DFT results

Formula, Case, Functional, Remark, Result
"Mo(110), with half a layer of O in threefold hollows (2×1)", "surface Mo atom (bonded to 2 O and 10 Mo, and to O of the adsorbate; 1.1 Å below the adsorbate-free surface's top heavy atom) beside intact adsorbed BuOH, coverage 0.89 per nm²", r2SCAN ΔSCF on r2SCAN+rVV10 geometries, "its lab check passed, but had no case like this", "Fermi-referenced Mo 3d5/2 XPS binding energy calibrated to a single measured peak 228.35 eV; Mo 3d5/2 binding energy shift relative to the substrate peak 0.46 eV; Mo 3d5/2 core-level shift excluding final-state screening, relative to the same line of the substrate 0.53 eV; relaxation contribution to the Mo 3d5/2 chemical shift with respect to the substrate peak -0.07 eV"
am-InGaZnO₄, "Zn atom (bonded to 4 O; 3.42 Å from the defect) at an O vacancy (charge 0; the missing O was bonded to 1 In, 1 Ga and 2 Zn; nearest metals Zn at 1.5 Å, Ga at 2.0 Å, Zn at 2.3 Å, In at 2.9 Å and Ga at 3.3 Å)", LAK on r2SCAN geometries, "such values missed their lab check; a learned potential made the glass; the sign means little, as η is near 1", C_Q (e²qQ/h) of ⁶⁷Zn 17.5 MHz
a free-standing (001) film of 6 cation layers cut from tetragonal (P42/nmc) HfO2, "indexed on a 3.6 × 3.6 × 5.2 Å cell, with 1 × (O added as a peroxide) on each face per 25 Å² cell", PBEsol on r2SCAN+rVV10 geometries, not checked against measurements, total energy of the corresponding bulk phase relative to the bulk m-phase (P21/c) 134.8 meV per cation
gaseous SiHCl2⁻, "singlet, anion of: dichlorosilyl radical", ωB97X-D3(BJ), -, Si partial atomic charge (Hirshfeld) -0.15 e; H partial atomic charge (Hirshfeld) -0.15 e; charge on each chlorine atom by Hirshfeld partitioning -0.35 e